First-principles data

r²SCAN+rVV10 gives the band of the bend of OH bonded to Si (the lower in wavenumber of 2 such; 2 modes per cell) at the reacting site after the step O-H* + SiMe3(OMe) → O-SiMe2(OMe)* + CH4 on amorphous SiO$_2$ with a surface OH density of 4.1 nm⁻² (simulation cell of 1.5 nm²) (remark: not checked against measurements; one small patch, and a learned potential made the glass; the product may have lower forms) an infrared intensity (per cell, field normal to the surface) of 20 km/mol.